DFT results

PBEsol on r2SCAN geometries gives an Li atom dissolved interstitially in amorphous TaC (inserted into the largest voids, then relaxed, average over sites) (remark: the same calculation in r2SCAN missed its lab check; a learned potential made the glass; the glass settled further at some sites; an estimate, as the glass settled further at some sites; single hops understate the barrier to diffusion) a solution energy at the easiest hop's saddle (against bulk Li) of 0.58 eV.
r2SCAN gives an extra W atom in amorphous Cu50Zr50 (relaxed from the largest voids, mean over sites) (remark: not checked against measurements; a learned potential made the glass; other atoms move most in some hops) a solution energy at the easiest hop's saddle (against bulk W) of 2.16 eV.
PBEsol on r2SCAN geometries gives an extra P atom in amorphous Ru72B28 (relaxed from the largest voids, mean over sites) (remark: not checked against measurements; a learned potential made the glass; some hops end in hardly any well) a solution energy at the easiest hop's saddle (against bulk P) of 0.57 eV.